compound & symmetry & method & heat of formation [eV/atom] \\
\hline
trigonal sodium bismuthate & P$\bar{3}$1c, trigonal & HSE & -1.08 \\